[r2SCAN, from the Fermi surface] Th-Cu compound ThCu2 (P6/mmm): average plasma frequency ωp = 4.83 eV
[r2SCAN, from the Fermi surface] LaIr3Ge2 (lanthanum iridium germanide) (Imma): average plasma frequency ωp = 3.14 eV
[r2SCAN, from the Fermi surface] fluorite-type copper dialuminide (Fm-3m): average plasma frequency ωp = 8.20 eV
[r2SCAN, from the Fermi surface] Zr-Rh compound ZrRh7 (Fm-3m): average plasma frequency ωp = 6.63 eV